At the transition-state theory on CCSD(T)//PBE0-D3(BJ) level, the gas-phase reaction MoOF4 + H2 → Mo(O)HF3 + HF (remark: not checked against measurements) shows a log10 of the pseudo-first-order rate coefficient (s⁻¹) at 200 °C under 100 Pa of the co-reactant of -14.0, a log10 of the pseudo-first-order rate coefficient (s⁻¹) at 300 °C under 100 Pa of the co-reactant of -10.8 and a log10 of the pseudo-first-order rate coefficient (s⁻¹) at 400 °C under 100 Pa of the co-reactant of -8.6.

At the transition-state theory on PBE0-D3(BJ) level, the gas-phase reaction SeMe2 + H2O → SeMe(OH) + CH4 (remark: not checked against measurements; the barrier from the reactants' complex may be much higher) shows a log10 of the pseudo-first-order rate coefficient (s⁻¹) at 200 °C under 100 Pa of the co-reactant of -34.2, a log10 of the pseudo-first-order rate coefficient (s⁻¹) at 300 °C under 100 Pa of the co-reactant of -27.7 and a log10 of the pseudo-first-order rate coefficient (s⁻¹) at 400 °C under 100 Pa of the co-reactant of -23.0.

At the transition-state theory on ωB97M-V//PBE0-D3(BJ) level, the gas-phase reaction GaMe3 + H2S → GaMe2(SH) + CH4 (remark: not checked against measurements; the barrier from the reactants' complex may be much higher) shows a log10 of the pseudo-first-order rate coefficient (s⁻¹) at 200 °C under 100 Pa of the co-reactant of -3.5, a log10 of the pseudo-first-order rate coefficient (s⁻¹) at 300 °C under 100 Pa of the co-reactant of -2.4 and a log10 of the pseudo-first-order rate coefficient (s⁻¹) at 400 °C under 100 Pa of the co-reactant of -1.6.

According to transition-state theory on CCSD(T)//PBE0-D3(BJ), the gas-phase reaction AlH3(NEtMe2) + HF → AlH2F(NEtMe2) + H2 (remark: not checked against measurements; the reactants first form a complex; the barrier from the reactants' complex may be much higher) has a log10 of the pseudo-first-order rate coefficient (s⁻¹) at 200 °C under 100 Pa of the co-reactant of 1.5, a log10 of the pseudo-first-order rate coefficient (s⁻¹) at 300 °C under 100 Pa of the co-reactant of 1.6 and a log10 of the pseudo-first-order rate coefficient (s⁻¹) at 400 °C under 100 Pa of the co-reactant of 1.7.

According to transition-state theory on PBE0-D3(BJ), the gas-phase reaction SiCl4 + NH3 → SiCl3(NH2) + HCl (remark: not checked against measurements; the barrier from the reactants' complex may be much higher) has a log10 of the pseudo-first-order rate coefficient (s⁻¹) at 200 °C under 100 Pa of the co-reactant of -4.3, a log10 of the pseudo-first-order rate coefficient (s⁻¹) at 300 °C under 100 Pa of the co-reactant of -3.1 and a log10 of the pseudo-first-order rate coefficient (s⁻¹) at 400 °C under 100 Pa of the co-reactant of -2.2.

At the transition-state theory on r2SCAN-D4//PBE0-D3(BJ) level, the gas-phase reaction SiMe(NMe2)3 + NH3 → SiMe(NH2)(NMe2)2 + HNMe2 (remark: not checked against measurements; the barrier from the reactants' complex may be much higher) shows a log10 of the pseudo-first-order rate coefficient (s⁻¹) at 200 °C under 100 Pa of the co-reactant of -14.1, a log10 of the pseudo-first-order rate coefficient (s⁻¹) at 300 °C under 100 Pa of the co-reactant of -11.3 and a log10 of the pseudo-first-order rate coefficient (s⁻¹) at 400 °C under 100 Pa of the co-reactant of -9.3.

At the transition-state theory on CCSD(T)//PBE0-D3(BJ) level, the gas-phase reaction TiCp2Cl2 + SiH4 → TiCp2HCl + SiH3Cl (remark: not checked against measurements) shows a log10 of the pseudo-first-order rate coefficient (s⁻¹) at 200 °C under 100 Pa of the co-reactant of -10.8, a log10 of the pseudo-first-order rate coefficient (s⁻¹) at 300 °C under 100 Pa of the co-reactant of -8.4 and a log10 of the pseudo-first-order rate coefficient (s⁻¹) at 400 °C under 100 Pa of the co-reactant of -6.7.

According to transition-state theory on ωB97M(2)//PBE0-D3(BJ), the gas-phase reaction HfI4 + H2S → HfI3(SH) + HI (remark: not checked against measurements; the barrier from the reactants' complex may be much higher) has a log10 of the pseudo-first-order rate coefficient (s⁻¹) at 200 °C under 100 Pa of the co-reactant of -5.2, a log10 of the pseudo-first-order rate coefficient (s⁻¹) at 300 °C under 100 Pa of the co-reactant of -3.7 and a log10 of the pseudo-first-order rate coefficient (s⁻¹) at 400 °C under 100 Pa of the co-reactant of -2.6.

At the transition-state theory on PBE0-D3(BJ) level, the gas-phase reaction Ir(MeCp)(CO)2 + H2 → IrH(CO)2 + MeCpH (remark: not checked against measurements; the saddle lies below the separated products; oxidative addition wasn't searched) shows a log10 of the pseudo-first-order rate coefficient (s⁻¹) at 200 °C under 100 Pa of the co-reactant of -12.2, a log10 of the pseudo-first-order rate coefficient (s⁻¹) at 300 °C under 100 Pa of the co-reactant of -9.5 and a log10 of the pseudo-first-order rate coefficient (s⁻¹) at 400 °C under 100 Pa of the co-reactant of -7.5.

At the transition-state theory on ωB97M-V//PBE0-D3(BJ) level, the gas-phase reaction SiH3(NsBu2) + HF → SiH2F(NsBu2) + H2 (remark: not checked against measurements; the barrier from the reactants' complex may be much higher) shows a log10 of the pseudo-first-order rate coefficient (s⁻¹) at 200 °C under 100 Pa of the co-reactant of -9.7, a log10 of the pseudo-first-order rate coefficient (s⁻¹) at 300 °C under 100 Pa of the co-reactant of -7.6 and a log10 of the pseudo-first-order rate coefficient (s⁻¹) at 400 °C under 100 Pa of the co-reactant of -6.1.

At the transition-state theory on r2SCAN-D4//PBE0-D3(BJ) level, the gas-phase reaction WOCl4 + HF → WOFCl3 + HCl (remark: not checked against measurements; the barrier from the reactants' complex may be much higher) shows a log10 of the pseudo-first-order rate coefficient (s⁻¹) at 200 °C under 100 Pa of the co-reactant of 1.4, a log10 of the pseudo-first-order rate coefficient (s⁻¹) at 300 °C under 100 Pa of the co-reactant of 1.6 and a log10 of the pseudo-first-order rate coefficient (s⁻¹) at 400 °C under 100 Pa of the co-reactant of 1.8.

According to transition-state theory on PBE0-D3(BJ), the gas-phase reaction Mg(OMe)2 + NH3 → Mg(NH2)(OMe) + MeOH (remark: not checked against measurements; the saddle lies below the separated products; the reactants first form a complex; the barrier from the reactants' complex may be much higher) has a log10 of the pseudo-first-order rate coefficient (s⁻¹) at 200 °C under 100 Pa of the co-reactant of 1.6, a log10 of the pseudo-first-order rate coefficient (s⁻¹) at 300 °C under 100 Pa of the co-reactant of 2.8 and a log10 of the pseudo-first-order rate coefficient (s⁻¹) at 400 °C under 100 Pa of the co-reactant of 3.6.

At the transition-state theory on ωB97M(2)//PBE0-D3(BJ) level, the gas-phase reaction ZnEt2 + HF → ZnEtF + C2H6 (remark: not checked against measurements; the barrier from the reactants' complex may be much higher) shows a log10 of the pseudo-first-order rate coefficient (s⁻¹) at 200 °C under 100 Pa of the co-reactant of -1.1, a log10 of the pseudo-first-order rate coefficient (s⁻¹) at 300 °C under 100 Pa of the co-reactant of -0.4 and a log10 of the pseudo-first-order rate coefficient (s⁻¹) at 400 °C under 100 Pa of the co-reactant of 0.1.

At the transition-state theory on ωB97M-V//PBE0-D3(BJ) level, the gas-phase reaction AlMe2(OiPr) + H2O → AlMe2(OH) + iPrOH (remark: not checked against measurements; the saddle lies below the separated products; the reactants first form a complex; the barrier from the reactants' complex may be much higher) shows a log10 of the pseudo-first-order rate coefficient (s⁻¹) at 300 °C under 100 Pa of the co-reactant of 6.7 and a log10 of the pseudo-first-order rate coefficient (s⁻¹) at 400 °C under 100 Pa of the co-reactant of 6.0.

At the transition-state theory on r2SCAN-D4//PBE0-D3(BJ) level, the gas-phase reaction ZrEt4 + H2S → ZrEt3(SH) + C2H6 (remark: not checked against measurements; the barrier from the reactants' complex may be much higher) shows a log10 of the pseudo-first-order rate coefficient (s⁻¹) at 200 °C under 100 Pa of the co-reactant of 1.4, a log10 of the pseudo-first-order rate coefficient (s⁻¹) at 300 °C under 100 Pa of the co-reactant of 1.4 and a log10 of the pseudo-first-order rate coefficient (s⁻¹) at 400 °C under 100 Pa of the co-reactant of 1.4.

At the transition-state theory on ωB97M(2)//PBE0-D3(BJ) level, the gas-phase reaction SnEt4 + NH3 → SnEt3(NH2) + C2H6 (remark: not checked against measurements; the barrier from the reactants' complex may be much higher) shows a log10 of the pseudo-first-order rate coefficient (s⁻¹) at 200 °C under 100 Pa of the co-reactant of -16.9, a log10 of the pseudo-first-order rate coefficient (s⁻¹) at 300 °C under 100 Pa of the co-reactant of -13.4 and a log10 of the pseudo-first-order rate coefficient (s⁻¹) at 400 °C under 100 Pa of the co-reactant of -10.9.